Calculated properties

aqueous-phase oxidation of GeH2(SiH3)-SiH3 (a model cluster for SiGe) with H2O2 at the Ge-Si bond, 1 further explicit water, etchant at 1 mol/L, an alternative to the lowest path found, one-step oxidation by r²SCAN-D4/SMD//B3LYP-D4 (remark: this method missed its lab check; ωB97M-V's barriers for Ge and SiGe are far above those from measured etch rates) => Gibbs energy barrier at 25 °C (largest rise from the reactants or any minimum reached first) 137.7 kJ/mol
TaN in P-6m2, Sb migration by the vacancy mechanism, on Ta's site, paired with a vacancy of Ta by PBEsol on r²SCAN geometries (remark: the same calculation in r2SCAN missed its lab check) => activation energy of diffusion at a fixed vacancy concentration 3.32 eV